DFT results

freestanding HfO2 membrane with (-111) faces and 5 cation layers, derived from the monoclinic P21/c polymorph, peroxide-type oxygen adsorption on both sides, 4 O per side per 44 Å² cell by one-shot HSE06 on r2SCAN+rVV10 orbitals and geometries (remark: not checked against measurements) => γ_surf (mean of both faces, relative to the crystal and free O2 at 0 K) 2.4 J/m², relative energy ΔE taking the bulk m-phase (P21/c) and isolated O2 at 0 K as zero 652.2 meV per cation, energy to add oxygen from O2 to the adsorbate-free film as peroxide, per added atom (negative if downhill) 0.862 eV, ionization potential change ΔI compared with the bare slab (bulk valence band top to vacuum level, both faces averaged) 1.67 eV